Nb5CoZn4 (space group P4/mmm), at the lattice parameters of Hf5CoZn4
functional: PBEsol+DMFT
largest persistent d-electron local moment in the paramagnet: 1.238 μ_B
maximum instantaneous local moment of a d shell: 1.809 μ_B

NaInAs (space group C2/m)
functional: PET-MAD-S 1.6 (machine-learned potential)
volume per atom: 25.0 Å3/atom

TiSnPtSe6 (space group P3m1)
functional: DFT-LDA
volume per atom: 21.9 Å3/atom

Mg2CuAlS4 (space group I-42m)
functional: DFT (PBEsol)
elastic-constant Debye temperature TD: 359.2 K

Co2AgNi5 (space group P2), +0.75% biaxial strain parallel to (001)
functional: PET-OMat-S (machine-learned potential)
strain energy per atom: 1.422 meV/atom
average in-plane stress (σxx + σyy)/2 (tensile > 0): 2.561 GPa

CaZn2S3 (space group C2/m)
functional: DFT (PBEsol)
transverse elastic wave velocity in the polycrystal: 2.683 km/s
elastic-constant Debye temperature TD: 342.4 K

Hf4TiMo (space group Amm2)
functional: DFT-LDA
density of states within about 0.2 eV of the Fermi energy: 1.252 states/eV per atom

Mg5Ru4In (space group P4/mmm)
functional: DFT (PBEsol)
C33: 101.8 GPa
C44: 65.21 GPa
Hill-averaged Poisson ratio: 0.304